At the rev-vdW-DF2 level, a bilayer of H-WSTe (S-W-Te from the bottom) on H-WSTe (Te-W-S from the bottom) in AbA AcA stacking (stacking sequence read from the bottom up, capital letters denote anions) (remark: not checked against measurements; sensitive to the choice of valence shells) shows an energy difference ΔE with respect to the AbA BaB stacking order of 73.23 meV per unit cell and an interlayer gap Δz between the interfacial atomic planes of 3.576 Å. According to RPBE//r²SCAN+rVV10, the etch step (*Si)2(*SiI)SiI → the surface without it + SiI2(g) (SiI2 leaving, with its neighbour's I) on Si(100) 2×1 with both atoms of every dimer bearing one I (lateral cell area of 1.18 nm²) (remark: r2SCAN+rVV10 missed its lab check on desorption; a ligand bridges two atoms, which the equation doesn't show; for the first to leave a perfect terrace; includes the strain of a crowded layer; the product is barely a minimum) has a desorption energy of the product molecule of -0.18 eV. According to ωB97M-V/SMD//B3LYP-D4, the aqueous cleavage of the Sn-O bond of Sn(OH)3-OGa(OH)2(H2O) (a cluster model of an oxide of In, Ga, Zn or Sn, such as IGZO or ITO) by HF (3 further explicit waters, etchant at 1 mol/L, a path on which the metal first binds the new group) (remark: this method missed its lab check; includes the metal's uptake of water; the metal may hold too few waters; forms with a further bridge, which can be much lower, were left out) has a Gibbs energy change ΔG for forming the prereaction complex from the separated reactants at 25 °C of -73.2 kJ/mol, a free energy of TS1 (Sn–F formation with H transfer) relative to the isolated reactants at 25 °C of -40.1 kJ/mol, a G(intermediate) − G(separated reactants) at 25 °C (bond intact, new non-aqua ligand on the metal) of -102.5 kJ/mol and a ΔG(separated reactants → TS2) for Sn–O bond cleavage with transfer of hydrogen at 25 °C of -50.6 kJ/mol. At the HSE06 ΔSCF on r²SCAN+rVV10 geometries level, a C atom (in C5H10O2; bonded to 4 C) of reacted tBuCOOH (turned into C6H13O2 (with CH3 from the slab, on Si)) on amorphous SiO2 with 2.1 OSiMe3 and 2.1 OH per nm² (coverage 0.69 per nm²) (remark: not checked against measurements; one small patch, and a learned potential made the glass; the surface is metastable, as it has a lower form; other products may be lower) shows a core-level C 1s binding-energy shift (relative to C bonded to 4 C in gaseous tBuCOOH) of -1.65 eV. At the optB88-vdW//rev-vdW-DF2 level, the reaction Ru(EtCp)2* → Ru(EtCp)* + (EtCp)* on Ru(0001) precovered with 7.5 CO per nm² (simulation cell of 1.59 nm² in the surface plane) (remark: the same calculation in rev-vdW-DF2 missed its lab check on clean surfaces' barriers; the clean surface's value is doubtful; DFT didn't follow the whole path) shows an ETS(covered) − ETS(clean), both relative to the gas phase of -0.73 eV. At the rev-vdW-DF2 level, the decomposition of MoOCl4* to MoOCl3* + Cl* over silicon-terminated tetragonal MoSi2(112) with preadsorbed iodine (5.6 atoms/nm²) (simulation cell of 1.24 nm² in the surface plane) (remark: the surface itself rearranges; the layer rearranges into a higher form than its reference, and a lower one may exist; the search may have missed a lower arrangement of the layer) shows a r(Mo···Cl) of the scissile bond in the transition structure of 3.88 Å, an imaginary frequency of the transition state (magnitude, rigid slab) of 34 cm-1, a net QTAIM charge on the adsorbate in the transition state of -1.61 e and a ZPE difference between transition state and initial state of -0.02 eV. According to CCSD(T)//ωB97X-D3(BJ), the gas-phase dissociative ionization e⁻ + S(NEtMe)2 → S(NEtMe) + NEtMe⁺ (rearranged) + 2 e⁻ (remark: not checked against measurements) has a thermochemical threshold at 0 K of 7.29 eV. At the BEEF-vdW on rev-vdW-DF2 geometries level, an ordered monolayer of the phosphonic acid C11H23O3P (R-PO(OH)2 → RPO3H* + ½ H2, R = undec-10-enyl) on pristine (110) face of RuAl (coverage 3.99 molecules nm⁻², 1 per surface cell) (remark: this kind of calculation missed its lab check; r2SCAN+rVV10's magnetism here may be an artefact; such changes were mostly too negative) shows a change in work function after coating (Δφ) of -0.72 eV. At the HSE06 hybrid DFT level, a complex of a substitutional fluorine impurity at the oxygen site and a substitutional niobium impurity at the zirconium site (FO–NbZr) in baddeleyite (ZrO2) (charge +1, spin 1/2, on the O site with 3 Zr at a mean 2.09 Å, about C1 symmetry, nucleus: F with 2 Zr at 2.15 to 2.28 Å and 1 Nb at 2.23 Å, part of the defect, 2.23 Å from the atom with the most spin) (remark: in a test radical the isotropic part was over 25% off the all-electron value) shows a smallest-magnitude ¹⁹F HFC tensor principal component of -15.5 MHz, a ¹⁹F principal hyperfine coupling constant (intermediate in magnitude) of -18.8 MHz, a ¹⁹F hyperfine A-tensor eigenvalue with the largest absolute value of 49.7 MHz and a core contribution to the ¹⁹F Fermi-contact hyperfine coupling of -10.1 MHz. At the RPBE//r²SCAN+rVV10 level, the reaction Sn* + 4 F* + 2 H(Me2amd)(g) → Sn vacancy + SnF2(Me2amd)2(g) + 2 HF(g) (Me2amd = N,N'-dimethylacetamidinate) at a top Sn atom (originally bonded to 5 O and 1 F) on SnO2(110) (rutile, fluorinated, F coverage 9.3 nm⁻²) (lateral cell area of 1.29 nm²) (remark: r2SCAN+rVV10 missed its lab check on which materials etch; sensitive to the slab's thickness) shows an overall reaction energy per removed atom of 2.48 eV. According to optB86b-vdW, a vdW heterobilayer (top layer MgBr2, bottom layer HfSe2, 0° twist, AbC BcA stacking) (sites labeled bottom to top, uppercase for anions and lowercase for cations, strained to the same lattice parameter) (remark: not checked against measurements) has a Δφ (electrostatic potential in vacuum, above minus below) of 78.3 mV, an in-plane rigid-layer mode frequency of 11.7 cm-1 and an interlayer breathing mode frequency in the rigid-layer approximation of 29.2 cm-1. According to HSE06 hybrid DFT, the N-for-O substitution in amorphous In-Zn oxide with 5 In to every 1 Zn (O site originally coordinated by three In atoms at 2.05, 2.09 and 2.09 Å) (remark: a learned potential made the glass; not checked against measurements, and a related check on crystals missed; the RPA puts such levels lower in energy; one site in one model; may include the glass's own relaxation; includes a lasting rearrangement of the glass) has a transition level ε(+/-) measured down from the CBM of 0.33 eV. According to ωB97M-V//r²SCAN+rVV10 with a CCSD(T) cluster correction, the reaction N-H* + SbCl3 → N-SbCl2* + HCl (first ligand exchange) on β-Si3N4(0001) substrate with reactive-site densities of 6.0 NH2/nm² and 6.0 NH/nm² (1.50 nm² slab cell) (remark: r2SCAN+rVV10 missed its lab check on barriers; a higher saddle may lie on the way; no saddle was found) has a ΔE‡ (from the adsorbed state) of 1.50 eV. According to HISS, V_O with NH added, near the amorphous Al2O3/amorphous InGaZnO4 interface (z = 0.4 Å into amorphous Al2O3, with z = 0 at interface 2) (remark: one site in one model; a metastable level in HSE06; the passivant doesn't stay bonded at the defect; includes a wider rearrangement of the stack; an unsure charge correction; the same calculation in HSE06 missed its lab check) has a +5/+4 trap level above the valence band edge of amorphous InGaZnO4 of 3.04 eV. At the DD-PBE0 on HSE06 geometries level, a substitutional iron impurity at the lanthanum site (FeLa) in A-La2O3 (charge 0, spin 5/2, about C3v symmetry, nucleus: O with 1 Fe at 1.93 Å and 3 La at 2.37 Å, 1.93 Å from the atom with the most spin) shows an a_iso(¹⁷O) of -11.9 MHz, an anisotropic ¹⁷O hyperfine coupling constant b (A∥ = a + 2b) of -2.92 MHz, a quadrupolar coupling constant χ of oxygen-17 of -2.16 MHz and a ∫(ρ↑ − ρ↓) dV over the atom's Voronoi cell of 0.191 electrons. According to a mean-field microkinetic model on r²SCAN+rVV10//rev-vdW-DF2 (worse than guessing on published processes), thermal ALD of NiSi on Ni/Si-terminated NiSi(010) (axes b < a < c) from Ni(tmeda)Cl2, then Si3H8 (doses: 10 Pa for 2 s then 100 Pa for 10 s, with 5 s purges, tmeda: tetramethylethylenediamine) (remark: this model missed its lab check; growth from the precursor alone may be false; the model has no sink for the precursor's carbon, so any that stays limits growth; some by-products' volatility is assumed; the precursor may be bound too weakly, as this method favours another spin; saturation is unsure, as dense layers rebuild the surface; self-limited growth, off the film's composition; the amount may depend on the film's assumed reach) has a net growth per cycle of nickel at a deposition temperature of 300 °C of 5.7 atoms/nm², a net growth per cycle of silicon at a deposition temperature of 300 °C of 11 atoms/nm², a net growth per cycle of nickel at a deposition temperature of 400 °C of 14 atoms/nm² and a net growth per cycle of silicon at a deposition temperature of 400 °C of 28 atoms/nm². At the r2SCAN meta-GGA level, Ru on Ta's site in Ta4N5 in I4/m (remark: not checked against measurements) shows a dissolution energy of Ru with elemental bulk Ru and Ta as reference states of 3.74 eV. At the HISS + one-dimensional multiphonon theory with HSE06 coupling level, Sn on Ga's site next to a vacancy of As in zinc-blende GaAs in F-43m (net spin 0 μB at charge 0 and 1 μB at charge -1) (remark: the same atoms are lower as another defect; such values missed their lab check badly, and real capture can be far faster) shows a σn (direct multiphonon, 300 K, q = 0) of 1.5e-15 cm². At the DFT (PBEsol) level, the band of the symmetric C-H stretch of CH3 bonded to Ga (one mode per cell) at the reacting site before the step AlMe2* → AlMe* + Me* (earlier: AlMe3 monomer dissociates at its bond to Me) on clean a-InGaZnO4 (lateral cell size 1.2 nm²) (remark: not checked against measurements; one small patch, and a learned potential made the glass) shows an out-of-plane IR intensity per cell of 0.7 km/mol. At the RPBE//rev-vdW-DF2 level, the reaction CH3OH* → CH3O* + H* on Mo(110) precovered with 6.2 I per nm² (1.12 nm² cell) (remark: the reactant is unbound in this method, so this means little) shows a forward activation barrier from the adsorbed reactant of 0.48 eV. According to RPBE//r²SCAN+rVV10, the reaction Zr(OH)* + F* + H2O(g) → Zr(OH)2* + HF(g) at the added Zr atom (originally bonded to 6 F) on β-ZrF4(100) with one added ZrF4 unit (1.54 nm² cell) (remark: not checked against measurements) has an energy change on ligand uptake of 0.31 eV. According to ωB97M-V//ωB97X-D3(BJ), the gas-phase dissociation BMe3(PMe3)⁺ → BMe2(PMe3)⁺ + CH3 (remark: not checked against measurements) has a dissociation energy at 0 K of 0.25 eV. According to PBEsol on HSE06 geometries, a substitutional gold impurity at the gallium site (AuGa) in 3C-GaP (charge -1, spin 1/2, about Cs symmetry, nucleus: P with 3 Ga at 2.33 to 2.35 Å and 1 Au at 2.42 Å, with the most spin) has a ∫(ρ↑ − ρ↓) dV over the atom's Voronoi cell of 0.215 electrons. According to DD-r²SCAN, Au on C's site in C in Fd-3m (net spin 1 μB at charge +2 and 2 μB at charge +1) (remark: the spin is unsure) has a configuration-coordinate difference ΔQ between the q = +2 and q = +1 equilibrium geometries of 1.39 amu^½ Å and a largest atomic displacement between the +2 and +1 charge states of 0.09 Å. At the DFT (PBEsol) level, a single Sb adatom at a close-packed step of Rh(100) (remark: the same calculation in r2SCAN+rVV10 missed its lab check on barriers) shows a terrace migration energy for hopping, upper terrace of 1.056 eV, a migration barrier along the step bottom, by hopping of 0.614 eV, a step-descent barrier by hopping, from the upper step edge of 1.413 eV, a ΔEES for the hopping mechanism, ETS(descent) − ETS(terrace) of 0.422 eV, an exchange barrier for interlayer transport down the step, measured from the upper-edge site of 1.524 eV and an Ehrlich–Schwoebel barrier for exchange (step-descent saddle energy minus terrace saddle energy) of 0.534 eV. At the HSE06 hybrid DFT level, a substitutional beryllium impurity at the carbon site (BeC) in 4H-SiC in P6_3mc, no. 186 (4H polytype, charge -1, spin 1/2, on the quasi-cubic site of C, about Cs symmetry, nucleus: Si with 3 C at 1.88 to 1.92 Å and 1 Be at 2.02 Å, 2.02 Å from the atom with the most spin, mean of 2 alike) shows a ∫(ρ↑ − ρ↓) dV over the atom's Voronoi cell of 0.159 electrons, a PAW-sphere s spin population of the atom of 0.019 electrons, a spin-up minus spin-down p occupation in the atom's PAW sphere of 0.084 electrons and a d contribution to the site's PAW-sphere spin magnetisation of 0.010 electrons. At the BEEF-vdW on rescaled rev-vdW-DF2 geometries level, the N adatom on Nb(110) (nitrogen in the energetically favored site, area density 1.6 nm⁻²) (remark: the same calculation in rev-vdW-DF2 missed its lab check on pure metals) shows a N chemisorption energy (gas ref. NH3 − 3/2 H2, exothermic negative) of -1.64 eV. According to DD-PBE0 on HSE06 geometries, a complex of a substitutional carbon impurity at the oxygen site and a substitutional niobium impurity at the hafnium site (CO–NbHf) in monoclinic HfO2 (charge 0, spin 1/2, on the O site with 4 Hf at a mean 2.20 Å, about C1 symmetry, nucleus: Nb with 6 O at 1.95 to 2.30 Å and 1 C at 2.00 Å, part of the defect, 2.0 Å from the atom with the most spin) (remark: this charge is never the stable one) has a ∫(ρ↑ − ρ↓) dV over the atom's Voronoi cell of -0.013 electrons. At the HSE06 hybrid DFT level, a substitutional aluminum impurity at the germanium site (AlGe) in α-quartz GeO2 in P3_121, no. 152 (charge +1, spin 1, about C2 symmetry, nucleus: Ge with 4 O at 1.72 to 1.75 Å, 3.76 Å from the atom with the most spin, mean of 2 alike) (remark: the isotropic part lacks core polarization) shows a smallest-magnitude principal value of the ⁷³Ge hyperfine tensor of 0.87 MHz, an intermediate-magnitude principal value of the ⁷³Ge hyperfine tensor of 1.06 MHz and a ⁷³Ge principal hyperfine coupling constant (largest in magnitude) of 1.10 MHz. According to rev-vdW-DF2, the PtSSe/PtSe2 heterobilayer (PtSSe on top, ordered Se-Pt-S from the bottom) under interlayer sliding from AbC AbC to AbC BcA stacking (sites labeled bottom to top, uppercase for anions and lowercase for cations, strained to the same lattice parameter) (remark: not checked against measurements; sensitive to the choice of valence shells) has an interlayer binding energy for AbC AbC stacking of 21.64 meV Å⁻², a sliding barrier starting from the AbC AbC stacking configuration of 44.01 meV per unit cell, an areal sliding energy barrier out of AbC AbC stacking of 3.775 meV Å⁻², a barrier to interlayer sliding from the AbC BcA stacking order of 10.14 meV per unit cell and a peak interlayer shear stress out of AbC AbC stacking of 893 MPa. At the HSE06 hybrid DFT level, interstitial Ta in Si2CN4 in Aea2 (remark: a lower state may be missing; a charge may not be stable; this method missed its lab check on levels) shows a zero-phonon line for electron capture in charge state 0 of 3.00 eV, a dFC (electron capture, initial charge state 0) of 1.12 eV, an avg. phonon energy (e⁻ capture at q = 0) of 88 meV, a S (Huang–Rhys, lower bound) for e⁻ capture at q = 0 of 12.7, a classical electron capture barrier ΔEb (initial charge 0) of 0.79 eV and an emission peak energy for radiative electron capture in charge state 0 of 1.88 eV. At the ωB97X-D3(BJ) level, the gas-phase protolysis NiCp2 + CH3C(O)OH → Ni(CH3C(O)O)Cp + CpH shows a r(Ni–O) for the bond formed in the first product of 2.04 Å, a MBO(Ni–O) for the new bond in the first product of 0.99, a q_Hirshfeld(Ni) in product 1 of 0.32 e, a H-C distance (new bond, second product) of 1.11 Å and a second-product Mayer bond order for the newly created H–C bond of 0.92.